transition-state theory on optB88-vdW//r²SCAN+rVV10 run on amorphous SiO₂ surface with an OH density of 4.1 nm⁻², reaction OH* + AcOH → OAc* + H2O (AcOH = acetic acid), cell footprint 1.45 nm², gas pressure set to 10 Pa (remark: r2SCAN+rVV10 missed its lab check on sticking probabilities; one patch of a glass that a learned potential made; the slab has a lower form) finished: Ea(from adsorbed state, 250 °C) in the Arrhenius rate law = 1.06 eV, lg(k/s⁻¹) for the reaction starting from the adsorbed state, 250 °C = 2.0, log10 of the reverse rate constant in s⁻¹ at 250 °C = 6.3, lg of the reactive collision probability at the surface at 250 °C = -5.3